With LAK on r2SCAN geometries, we obtain for an O atom (bonded to 1 In, 1 Ga and 2 Zn at 1.90 to 2.27 Å) in a-InGaZnO4 obtained at a quenching rate of 270 K ps⁻¹ (defect-free, quenched sample 4) (remark: such values missed their lab check; a learned potential made the glass) a ¹⁷O quadrupole coupling constant (C_Q) of -4.54 MHz.